Calculated properties

formula, space group, functional, remark, result
CuC2O2N2H10Cl2, P-1, r2SCAN+rVV10, -, elastic constant C44 22.7 GPa; elastic constant C55 10.2 GPa; elastic constant C66 11.3 GPa; elastic constant C14 1.4 GPa; elastic constant C15 2.5 GPa; elastic constant C16 -0.7 GPa
CoFe2Se4, #12, r2SCAN, -, elastic constant C46 18.8 GPa
Pd4Ag3, I4/mmm, r2SCAN, -, elastic constant C11 231 GPa; elastic constant C12 78.7 GPa; elastic constant C13 127 GPa; elastic constant C33 181 GPa; elastic constant C44 66.5 GPa; elastic constant C66 28.4 GPa
MgGaVO4, #91, r2SCAN+U, -, elastic constant C11 348 GPa; elastic constant C12 98.6 GPa; elastic constant C13 140 GPa; elastic constant C33 287 GPa; elastic constant C44 103 GPa; elastic constant C66 74.4 GPa
Sc4Rh3Al, #123, r2SCAN, -, elastic constant C11 194 GPa; elastic constant C12 82.9 GPa; elastic constant C13 109 GPa; elastic constant C33 152 GPa; elastic constant C44 65.4 GPa; elastic constant C66 41.4 GPa
Fe2Ti3W(PO4)6, #1, r2SCAN+U, -, elastic constant C11 183 GPa; elastic constant C12 106 GPa; elastic constant C13 110 GPa; elastic constant C22 193 GPa; elastic constant C23 103 GPa; elastic constant C33 204 GPa
MgCoSn4, #140, r2SCAN, -, elastic constant C11 120 GPa; elastic constant C12 28.3 GPa; elastic constant C13 49.6 GPa; elastic constant C33 86.9 GPa; elastic constant C44 20.3 GPa; elastic constant C66 37.2 GPa
ZrNi2Ir, #123, r2SCAN, -, elastic constant C11 332 GPa; elastic constant C12 188 GPa; elastic constant C13 156 GPa; elastic constant C33 271 GPa; elastic constant C44 130 GPa; elastic constant C66 124 GPa
Au2InAsSe4, #1, r2SCAN+rVV10, -, elastic constant C11 50.6 GPa; elastic constant C12 17.0 GPa; elastic constant C13 28.6 GPa; elastic constant C22 66.8 GPa; elastic constant C23 20.0 GPa; elastic constant C33 29.4 GPa
Ni9Al3C, #123, r2SCAN, -, elastic constant C11 342 GPa; elastic constant C12 118 GPa; elastic constant C13 166 GPa; elastic constant C33 255 GPa; elastic constant C44 111 GPa; elastic constant C66 74.9 GPa
Pr2Fe2Si2C, #12, r2SCAN, -, elastic constant C44 74.5 GPa; elastic constant C55 44.1 GPa; elastic constant C66 64.8 GPa; elastic constant C15 0.4 GPa; elastic constant C25 1.7 GPa; elastic constant C35 -35.6 GPa
Zr2Se3, #15, r2SCAN, -, elastic constant C11 133 GPa; elastic constant C12 41.2 GPa; elastic constant C13 54.0 GPa; elastic constant C22 146 GPa; elastic constant C23 59.5 GPa; elastic constant C33 125 GPa
Sc5Mg4Al, P4/mmm, r2SCAN, -, elastic constant C11 74.5 GPa; elastic constant C12 44.1 GPa; elastic constant C13 50.7 GPa; elastic constant C33 67.0 GPa; elastic constant C44 67.4 GPa; elastic constant C66 58.9 GPa
C9H14N3O10S3Sm, #2, r2SCAN+rVV10, -, elastic constant C11 40.7 GPa; elastic constant C12 22.0 GPa; elastic constant C13 15.5 GPa; elastic constant C22 49.9 GPa; elastic constant C23 15.3 GPa; elastic constant C33 38.8 GPa
ordered Ag2In0.5Ga0.5, #12, r2SCAN, elastically unstable, elastic constant C44 11.8 GPa; elastic constant C55 24.5 GPa; elastic constant C66 15.6 GPa; elastic constant C15 18.7 GPa; elastic constant C25 8.2 GPa; elastic constant C35 -4.1 GPa
Ca3Ir4Al7, #12, r2SCAN, -, elastic constant C44 51.4 GPa; elastic constant C55 34.7 GPa; elastic constant C66 47.0 GPa; elastic constant C15 -5.7 GPa; elastic constant C25 9.0 GPa; elastic constant C35 7.0 GPa
CaCrO4, Cmcm, r2SCAN, -, elastic constant C44 24.1 GPa; elastic constant C55 41.5 GPa; elastic constant C66 11.8 GPa
CaY2Se4, #10, r2SCAN+rVV10, -, elastic constant C11 102 GPa; elastic constant C12 24.2 GPa; elastic constant C13 29.4 GPa; elastic constant C22 102 GPa; elastic constant C23 24.2 GPa; elastic constant C33 68.7 GPa
Sr2LaWO6, #12, r2SCAN+U, -, elastic constant C11 208 GPa; elastic constant C12 74.3 GPa; elastic constant C13 105 GPa; elastic constant C22 198 GPa; elastic constant C23 109 GPa; elastic constant C33 213 GPa
SrP15, #2, r2SCAN+rVV10, -, elastic constant C24 14.0 GPa; elastic constant C25 -4.1 GPa; elastic constant C26 43.9 GPa; elastic constant C34 -0.7 GPa; elastic constant C35 4.1 GPa; elastic constant C36 2.1 GPa
Ti3WCu2, #123, r2SCAN, -, elastic constant C11 211 GPa; elastic constant C12 136 GPa; elastic constant C13 120 GPa; elastic constant C33 177 GPa; elastic constant C44 64.3 GPa; elastic constant C66 62.0 GPa
μ-Mo6Co7, -, r2SCAN, -, elastic constant C11 347 GPa; elastic constant C12 215 GPa; elastic constant C13 150 GPa; elastic constant C33 399 GPa; elastic constant C44 84.4 GPa; elastic constant C14 0.5 GPa
Sc3VC3, #63, r2SCAN, -, elastic constant C11 272 GPa; elastic constant C12 125 GPa; elastic constant C13 78.2 GPa; elastic constant C22 185 GPa; elastic constant C23 63.5 GPa; elastic constant C33 304 GPa
ZrSnS4, Pmn21, r2SCAN+rVV10, -, elastic constant C11 141 GPa; elastic constant C12 31.2 GPa; elastic constant C13 10.5 GPa; elastic constant C22 111 GPa; elastic constant C23 12.0 GPa; elastic constant C33 30.8 GPa